{"compound": "Co3Pt", "space_group": "Pmmm", "method": "r²SCAN", "formation energy [eV per atom]": -0.06}
{"compound": "CaPaUS6 (calcium protactinium uranium sulfide)", "space_group": "P-31c", "method": "r²SCAN+rVV10", "fully spin-polarised energy range at the top of the valence band [eV]": 0.43, "width of the fully spin-polarized energy window above the CBM [eV]": 0.45}